{"compound": "orthorhombic Ga₅Si", "space_group": "Cmce, No. 64", "system": "spin-unpolarized", "method": "r2SCAN", "volume [Å^3/atom]": 19.3}
{"compound": "monoclinic CoRuO₂(BO₃)", "space_group": "Cc, No. 9", "method": "r²SCAN+U", "volume [Å^3/atom]": 10.0}
{"compound": "tetragonal TiIn₂C", "space_group": "P4/nmm, No. 129", "method": "r2SCAN", "volume [Å^3/atom]": 18.3}
{"compound": "triclinic Li₂Sc₃Cr₃O₆(CO₃)₄", "space_group": "P1̄, No. 2", "method": "r2SCAN", "ΔH_f [eV atom⁻¹]": -2.40}
{"compound": "monoclinic Sn₃S₅", "space_group": "P2₁/m, No. 11", "method": "r²SCAN+rVV10", "volume [Å^3/atom]": 24.4}
{"compound": "monoclinic Na₁₅Sn₄IO₁₈F₂", "space_group": "P2, No. 3", "method": "r²SCAN+rVV10", "ΔH_f [eV atom⁻¹]": -1.90}
{"compound": "triclinic La₂VTe₅", "space_group": "P1, No. 1", "method": "r²SCAN+rVV10", "ΔH_f [eV atom⁻¹]": -1.36}
{"compound": "orthorhombic CrNi₂Ga₂", "space_group": "Pmma, No. 51", "method": "r2SCAN", "ΔH_f [eV atom⁻¹]": -0.23}